DFT results

Within LDA on r2SCAN+rVV10 geometries, a vacuum-separated Hf0.5Zr0.5O2 (111) slab containing 5 cation planes and constructed from the non-centrosymmetric orthorhombic structure (space group Pca2_1) (polar c axis, layer-by-layer Hf/Zr ordering, 3 adsorbed H2O per face per 45 Å² surface unit cell) (remark: not checked against measurements; includes the effect of the field from its faces' net charge) is found to have a slab energy in excess of the bulk crystal and free H2O at 0 K, divided by the total area of both surfaces of -0.191 J m-2 and an energy above the monoclinic bulk (space group P21/c), with H2O referenced to the free molecule at 0 K of -10.7 meV per cation. Within one-shot HSE06 on r2SCAN+rVV10 orbitals and geometries, a free-standing (001) slab of tetragonal (P42/nmc) ZrO2 with 6 cation layers (indexed with a = 3.6 Å, b = 3.6 Å, c = 5.2 Å, slab cell relaxed in plane, per-area values normalized to the as-cut area, no adsorbates) (remark: not checked against measurements; the film left that phase as it relaxed, and what it became depends on the search) is found to have a surface excess energy per unit area relative to the parent crystal, averaged over both sides of 0.841 J m-2 and an energy difference E − Em (m: bulk monoclinic P21/c phase) of 322.8 meV per cation. Within r2SCAN on r2SCAN+rVV10 geometries, a freestanding HfO2 membrane with (100) faces and 2 cation layers, derived from the centrosymmetric Pbcn polymorph (indices based on a 4.9 × 5.7 × 5.2 Å unit cell, bare surfaces) (remark: not checked against measurements; the film left that phase as it relaxed, and what it became depends on the search) is found to have a surface excess energy per unit area relative to the parent crystal, averaged over both sides of 1.404 J m-2, an energy difference E − Em (m: bulk monoclinic P21/c phase) of 1394.6 meV per cation and an abs(E_vac(top face) − E_vac(bottom face)) of 0.00 eV.